Computed values

CsRuInH6 (P312) by r²SCAN shifted to the HSE06 gap → ordinary refractive index at 589 nm 2.20, real part of the refractive index for E ∥ c at 589 nm 1.96
tetragonal At₂Cl₄Cs₂Pd (I4/mmm, tetragonal) by r²SCAN+rVV10 shifted to the HSE06 gap → ordinary refractive index at 589 nm 2.30, real part of the refractive index for E ∥ c at 589 nm 3.60
triclinic C₇H₇BrN₂O (P1̄, triclinic) by r²SCAN+rVV10 shifted to the HSE06 gap → n (λ = 589 nm, E at 30° to a) 1.62, RI at 589 nm (vibration direction 54° from b) 1.94, principal index of refraction at λ = 589 nm with vibration direction 25° from c 2.04
monoclinic LiO₂Y by r²SCAN shifted to the HSE06 gap → refractive index n along [010] at λ = 589 nm 1.83, n (λ = 589 nm, E at 43° to a) 1.83, principal index of refraction at λ = 589 nm with vibration direction 14° from c 1.86
RbCuSbCl6 (P1) by r²SCAN+rVV10 shifted to the HSE06 gap → principal index of refraction at λ = 589 nm with vibration direction 27° from c 1.89, RI at 589 nm (vibration direction 44° from b) 2.02, n (λ = 589 nm, E at 17° to a) 2.10
TlFePuO6 (P-31c) by r²SCAN shifted to the HSE06 gap → ordinary refractive index at 589 nm 3.21, real part of the refractive index for E ∥ c at 589 nm 2.45
Na4U3NpN8 (R-3m) by r²SCAN shifted to the HSE06 gap → ordinary refractive index at 589 nm 3.14, real part of the refractive index for E ∥ c at 589 nm 2.32
monoclinic Cd₂O₈Ti₃ (C2/m, monoclinic) by r²SCAN shifted to the HSE06 gap → n (λ = 589 nm, E at 7° to a) 2.16, refractive index n along [010] at λ = 589 nm 2.27, 589 nm index of refraction with vibration direction nearly normal to (001) 2.28
orthorhombic EuCm₃V₄O₁₆ (C222, orthorhombic) by r²SCAN shifted to the HSE06 gap → refractive index at 589 nm for light polarized along a 2.14, refractive index n along [010] at λ = 589 nm 1.99, real part of the refractive index for E ∥ c at 589 nm 2.00
monoclinic BaF₆LiNi (Cc, monoclinic) by r²SCAN+U shifted to the HSE06 gap → principal index of refraction at λ = 589 nm with vibration direction 34° from c 1.54, refractive index n along [010] at λ = 589 nm 1.55, n (λ = 589 nm, E at 35° to a) 1.60
monoclinic LiNpO₈Ti₂ (C2/m, monoclinic) by r²SCAN shifted to the HSE06 gap → n (λ = 589 nm, E at 40° to a) 2.36, refractive index n along [010] at λ = 589 nm 2.43, principal index of refraction at λ = 589 nm with vibration direction 38° from c 2.53
Pb4Zr3TiO12 (Pm) by r²SCAN shifted to the HSE06 gap → n (λ = 589 nm, E at 43° to a) 2.38, refractive index n along [010] at λ = 589 nm 2.42, principal index of refraction at λ = 589 nm with vibration direction 44° from c 2.43
Cs2PdClF3 (Amm2) by r²SCAN shifted to the HSE06 gap → refractive index at 589 nm for light polarized along a 1.56, refractive index n along [010] at λ = 589 nm 1.61, real part of the refractive index for E ∥ c at 589 nm 1.68
triclinic C₂₄H₂₄N₁₀O₈Zn (P1̄, triclinic) by r²SCAN+rVV10 shifted to the HSE06 gap → RI at 589 nm (vibration direction 43° from b) 1.60, n (λ = 589 nm, E at 44° to a) 1.86, n (λ = 589 nm, E at 47° to a) 2.37
rhombohedral La₃O₃S (R3̄, rhombohedral) by r²SCAN shifted to the HSE06 gap → ordinary refractive index at 589 nm 1.99, real part of the refractive index for E ∥ c at 589 nm 2.34
rhombohedral Br₄CdMn (R3̄m, rhombohedral) by r²SCAN+U+rVV10 shifted to the HSE06 gap → ordinary refractive index at 589 nm 2.03, real part of the refractive index for E ∥ c at 589 nm 1.99
tetragonal Cu₂O₂Sr (I4₁/amd, tetragonal) by r²SCAN shifted to the HSE06 gap → ordinary refractive index at 589 nm 2.38, real part of the refractive index for E ∥ c at 589 nm 2.30
trigonal BaFeH₈Mg₂ (P3̄m1, trigonal) by r²SCAN shifted to the HSE06 gap → ordinary refractive index at 589 nm 2.00, real part of the refractive index for E ∥ c at 589 nm 1.98
orthorhombic CsF₅Si (Imm2, orthorhombic) by r²SCAN shifted to the HSE06 gap → refractive index at 589 nm for light polarized along a 1.33, refractive index n along [010] at λ = 589 nm 1.32, real part of the refractive index for E ∥ c at 589 nm 1.32
RhSiTe (P21/c) by r²SCAN shifted to the HSE06 gap → refractive index n along [010] at λ = 589 nm 4.59, n (λ = 589 nm, E at 21° to a) 4.54, principal index of refraction at λ = 589 nm with vibration direction 46° from c 5.17
rhombohedral C₁₆H₂₄CoKO₁₀ (R3, rhombohedral) by r²SCAN+rVV10 shifted to the HSE06 gap → ordinary refractive index at 589 nm 1.66, real part of the refractive index for E ∥ c at 589 nm 1.64
monoclinic Br₈CaGa₂ (C2/m, monoclinic) by r²SCAN+rVV10 shifted to the HSE06 gap → refractive index n along [010] at λ = 589 nm 1.82, principal index of refraction at λ = 589 nm with vibration direction 28° from c 1.86, n (λ = 589 nm, E at 23° to a) 1.88
orthorhombic FeO₁₂P₄ (Pnma, orthorhombic) by r²SCAN+U shifted to the HSE06 gap → refractive index at 589 nm for light polarized along a 1.86, refractive index n along [010] at λ = 589 nm 1.62, real part of the refractive index for E ∥ c at 589 nm 1.69
triclinic C₈H₇F₃O₆PbS (P1̄, triclinic) by r²SCAN+rVV10 shifted to the HSE06 gap → RI at 589 nm (vibration direction 38° from b) 1.58, n (λ = 589 nm, E at 27° to a) 1.93, principal index of refraction at λ = 589 nm with vibration direction 30° from c 2.12